Computed values

At the LAK on r²SCAN geometries level, an O atom (bonded to 3 Ga; 2.56 Å from the defect) at an O vacancy (charge 0; the missing O was bonded to 1 In and 2 Ga; nearest metals Ga at 1.6 Å, In at 1.7 Å, Ga at 2.8 Å, Ga at 3.2 Å and Ga at 3.6 Å) in amorphous In-Ga-Zn oxide (In:Ga:Zn = 2:3:1) (remark: such values missed their lab check; a learned potential made the glass; includes a lasting rearrangement of the glass) shows a nuclear quadrupole coupling constant C_Q of ¹⁷O of 3.17 MHz.

At the HSE06 on r²SCAN geometries level, an O atom (bonded to 1 In and 3 Ga at 1.90 to 2.19 Å) in a-InGaO (In:Ga = 2:1) (defect-free, melt-quenched sample 7) (remark: such values missed their lab check; a learned potential made the glass) shows a nuclear quadrupole coupling constant C_Q of ¹⁷O of 2.15 MHz.

According to r2SCAN, an O atom (bonded to 2 In and 1 Ga at 1.85 to 2.18 Å) in a-InGaO (In:Ga = 1:2) (defect-free, melt-quenched sample 7) (remark: such values missed their lab check; a learned potential made the glass) has a nuclear quadrupole coupling constant C_Q of ¹⁷O of -2.77 MHz and an asymmetry parameter of the nuclear quadrupole interaction of 0.75.

According to r2SCAN, an O atom (bonded to 2 Ga and 1 Zn at 1.82 to 2.03 Å) (the higher in coupling of 2 such) in a-GaZnO (Ga:Zn = 2:1) (defect-free, melt-quenched sample 3) (remark: such values missed their lab check; a learned potential made the glass) has a nuclear quadrupole coupling constant C_Q of ¹⁷O of 5.72 MHz and an asymmetry parameter of the nuclear quadrupole interaction of 0.02.